formula  symmetry  case  method  remark  result
a-Hf0.5Zr0.5O2 on a-SiO2  -  Zr atom (bonded to 1 H at 1.94 Å and 6 O at 2.13 to 2.67 Å; bonded to the added H; 5.5 Å into the amorphous Hf0.5Zr0.5O2 from the interface) at interstitial H (charge -2; spin moment 1 μB; 4.5 Å into the amorphous Hf0.5Zr0.5O2 from the interface) in a stack  HSE06 ΔSCF  atoms' shifts narrowly missed their lab check; one small model of the interface; the mean of any spin-split line; includes a wider rearrangement of the stack  core-level Zr 3d binding-energy shift (relative to the mean line inside the amorphous Hf0.5Zr0.5O2 without the defect) -1.67 eV
wurtzite AlN  -  nearest-neighbor Zr_Al–H_i pair, charge 0, atom: Zr with 1 H at 1.86 Å and 5 N at 2.05 to 2.92 Å, part of the defect  r2SCAN ΔSCF  such values missed their lab check, which had only other elements  core-level Zr 3d binding-energy shift (relative to Zr on Al's site at charge +1) -0.87 eV; initial-state part of the Zr 3d shift (relative to Zr on Al's site at charge +1) -0.82 eV; final-state (screening) part of the Zr 3d shift (relative to Zr on Al's site at charge +1) -0.05 eV
monoclinic ZrO2  -  nearest-neighbor N_O–Sr_Zr pair, charge -1, on the O site with 3 Zr at 2.05 to 2.16 Å, atom: Zr with 6 O at 1.97 to 2.42 Å and 1 N at 2.13 Å, 2.1 Å from the defect  r2SCAN ΔSCF  such values missed their lab check, which had only other elements  core-level Zr 3d binding-energy shift (relative to the perfect crystal) -0.62 eV; initial-state part of the Zr 3d shift (relative to the perfect crystal) -0.58 eV; final-state (screening) part of the Zr 3d shift (relative to the perfect crystal) -0.04 eV
W(001)/Hf0.5Zr0.5O2 (orthorhombic)/W(001) + 6.0 O/nm²  -  Zr atom (bonded to 6 O at 2.07 to 2.25 Å and 1 F at 2.13 Å; bonded to the added F; 2.8 Å into the orthorhombic Hf0.5Zr0.5O2 from the electrode's outer plane that the polarization points towards) at F on O's site (2.4 Å into the orthorhombic Hf0.5Zr0.5O2 from the electrode's outer plane that the polarization points towards) in a stack  PBEsol ΔSCF on r2SCAN geometries  atoms' shifts narrowly missed their lab check; one small model of the interface; the stack has a lower, rebuilt form; without the defect, a final state screened by an electron from the metal, up to 1 eV under the poorly screened one; a final state screened by an electron from the metal, up to 1 eV under the poorly screened one  core-level Zr 3d binding-energy shift (relative to the same atom without the defect) 0.13 eV; initial-state part of the Zr 3d shift (relative to the same atom without the defect) 0.24 eV; final-state (screening) part of the Zr 3d shift (relative to the same atom without the defect) -0.11 eV
HfZrO4  #7  nearest-neighbor W_Hf–V_O pair, polar orthorhombic phase, Hf and Zr in alternate (001) planes, charge -2, on the O site with 2 Zr at 2.04 to 2.16 Å and 1 Hf at 2.13 Å, atom: Zr with 6 O at 2.19 to 2.50 Å and 1 W at 2.70 Å, 1.8 Å from the defect  PBEsol ΔSCF on r2SCAN geometries  such values missed their lab check, which had only other elements; less sure, as charge may have moved towards the hole  core-level Zr 3d binding-energy shift (relative to the perfect crystal) -2.04 eV
ZrSiO4  #141  nearest-neighbor F_O–V_O pair, charge +3, atom: Zr with 7 O at 2.10 to 2.29 Å and 1 F at 2.22 Å, 2.2 Å from the defect  r2SCAN ΔSCF  such values missed their lab check, which had only other elements  core-level Zr 3d binding-energy shift (relative to the perfect crystal) 0.89 eV; initial-state part of the Zr 3d shift (relative to the perfect crystal) 0.79 eV; final-state (screening) part of the Zr 3d shift (relative to the perfect crystal) 0.10 eV
α-Al2O3  R-3c  Hf on Al's site next to Zr on Al's site, charge 0, atom: Zr with 6 O at 2.08 to 2.19 Å and 1 Hf at 2.60 Å, part of the defect  r2SCAN ΔSCF  such values missed their lab check, which had only other elements; less sure, as charge may have moved towards the hole  core-level Zr 3d binding-energy shift (relative to Zr on Al's site at charge +1) -3.49 eV; final-state (screening) part of the Zr 3d shift (relative to Zr on Al's site at charge +1) -0.51 eV
a-ZrO2 on a-Al2O3  -  Zr atom (bonded to 5 O at 1.98 to 2.14 Å; 2.2 Å from the defect's centre; 1.0 Å into the amorphous ZrO2 from the interface) at an O vacancy (charge +2; 0.1 Å into the amorphous Al2O3 from the interface) in a stack  PBEsol ΔSCF on HSE06 geometries  atoms' shifts narrowly missed their lab check; one small model of the interface; includes a wider rearrangement of the stack; atoms move off their sites; the defect has rebonded away from its first site  core-level Zr 3d binding-energy shift (relative to the same atom without the defect) 0.48 eV; initial-state part of the Zr 3d shift (relative to the same atom without the defect) 0.42 eV; final-state (screening) part of the Zr 3d shift (relative to the same atom without the defect) 0.06 eV
orthorhombic Hf0.5Zr0.5O2(100) on amorphous Al2O3  -  Zr atom (bonded to 6 O at 2.06 to 2.22 Å; 2.2 Å from the defect's centre; 1.4 Å into the orthorhombic Hf0.5Zr0.5O2 from the interface) at an O vacancy (charge 0; at the interface) in a stack  HSE06 ΔSCF  atoms' shifts narrowly missed their lab check; one small model of the interface; the alloy is an ordered stand-in  core-level Zr 3d binding-energy shift (relative to the same atom without the defect) -1.22 eV